DFT results

According to PBEsol, monoclinic Ca3Ga4Si2 (space group C2/m) has a formation energy of -0.5 eV per atom.
At the PBEsol+SOC level, cubic Rh2AgGe (space group Fm-3m) shows a formation energy of -0.2 eV per atom.
At the vdW-DF-cx level, TaIrGe (space group P-43m) (remark: doubtful: it includes the strain energy of another functional's geometry) shows a formation energy of -0.2 eV per atom.
At the rVV10 level, trigonal CaH2Se2 (space group P-3m1) shows a formation energy of -0.7 eV per atom.
According to LDA, trigonal BaLaPd2As2 (space group P-3m1) (remark: doubtful: it includes the strain energy of another functional's geometry) has a formation energy of -1.1 eV per atom.
At the LDA level, W2ZrS5Te (space group P3m1) (remark: doubtful: it includes the strain energy of another functional's geometry) shows a formation energy of -0.9 eV per atom.
At the PBEsol level, trigonal Na2CeN2 (space group P-3m1) shows a formation energy of -0.7 eV per atom.
According to PBEsol, Au2GeO3 (space group Imm2) has a formation energy of -0.5 eV per atom.
According to BLYP, tetragonal Y3O4Br (space group P4/mmm) has a formation energy of -3.5 eV per atom.
According to HSE06, NbVO4 (space group Pmc21) has a formation energy of -2.7 eV per atom.
At the r2SCAN-L level, hexagonal LuCoPb (space group P63/mmc) (remark: doubtful: it includes the strain energy of another functional's geometry) shows a formation energy of -0.1 eV per atom.
According to MACE-MPA-0 (machine-learned potential), Pb3S2Te (space group P-3m1) (P-3m1 order with 17% unlike pairs) has a formation energy of -0.5 eV per atom.
According to MACE-MPA-0 (machine-learned potential), rhombohedral NiCu3Al3 (space group R3m) has a formation energy of -0.1 eV per atom.
At the RPA@r2SCAN level, L10 TiRh shows a formation energy of -0.7 eV per atom. Experimentally, TiRh (phase not stated) has a formation enthalpy of -143 kJ/mol, or -0.741 eV/atom (calorimetry at 1400 K, high-temperature mixing calorimetry).
At the rSCAN level, BaSi2 (space group P4332) (remark: doubtful: it includes the strain energy of another functional's geometry) shows a formation energy of -0.4 eV per atom. When BaSi2 (Pnma) is measured, the formation enthalpy is -36.6 kcal/mol, or -0.529 eV/atom (298 K).
According to HSE06, monoclinic Ag7Ga3 (space group C2/m) has a formation energy of 0.0 eV per atom.
According to PBEsol, orthorhombic Hf2MgC (space group Cmcm) has a formation energy of -0.5 eV per atom.
According to PBEsol, Al4PAsBiSb (space group Pm) has a formation energy of -0.2 eV per atom.
At the HSE06 level, tetragonal WPt6Ga (space group P4/mmm) shows a formation energy of -0.4 eV per atom.
According to PET-MAD-S 1.6 (machine-learned potential), monoclinic AuAg (space group P21/m) has a formation energy of 0.0 eV per atom. In experiments on Ag0.5Au0.5 (alloy, Fm-3m), the formation enthalpy is -0.95 kcal/mol (solid solution).
According to SevenNet-l3i5 (machine-learned potential), rhombohedral Mn4GaGe3 (space group R3) has a formation energy of -0.1 eV per atom.
According to TM, rhombohedral Ca3FeRuO8 (space group R3m) (remark: doubtful: it includes the strain energy of another functional's geometry) has a formation energy of -1.9 eV per atom.
According to PET-OMat-S (machine-learned potential), rhombohedral PtNi3S6 (space group R-3) (R-3 order with 50% unlike pairs) has a formation energy of -0.3 eV per atom.
At the optB86b-vdW level, hexagonal U2Co3Al (space group P63/mmc) (remark: doubtful: it includes the strain energy of another functional's geometry) shows a formation energy of -0.3 eV per atom.
At the PET-OMat-S (machine-learned potential) level, tetragonal Ta4RuAu (space group P4/mmm) (remark: doubtful: it relaxed to a cell whose proportions differ from the given one's by over 8%) shows a formation energy of -0.1 eV per atom.
At the PBEsol level, Fr2As3 (space group Fmmm) shows a formation energy of -0.4 eV per atom.
At the rVV10 level, trigonal HfMoSe4 (space group P-3m1) shows a formation energy of -0.8 eV per atom.
At the MACE-MPA-0 (machine-learned potential) level, trigonal Ce2AgAuSi2 (space group P3m1) shows a formation energy of -0.6 eV per atom.
At the PET-OMat-S (machine-learned potential) level, MgCu2GeSe4 (space group I-4) shows a formation energy of -0.5 eV per atom.
At the SevenNet-l3i5 (machine-learned potential) level, cubic LaAlO3 (space group Pm-3m) shows a formation energy of -3.3 eV per atom. As measured, La2Al2O6 (R-3c) has a formation enthalpy of -3588 kJ/mol (298 K).
According to PBEsol, tetragonal MnCr3Te4 (space group P-42m) has a formation energy of 0.2 eV per atom.
According to mBEEF, orthorhombic CuSbTe2 (space group Amm2) has a formation energy of 0.0 eV per atom.